{"compound": "C8H20BNaO4", "space_group": "P2_12_12", "method": "r2SCAN+rVV10 shifted to the HSE06 gap", "refractive index at 589 nm (along a)": 1.48, "refractive index at 589 nm (along b)": 1.48, "refractive index at 589 nm (along c)": 1.47}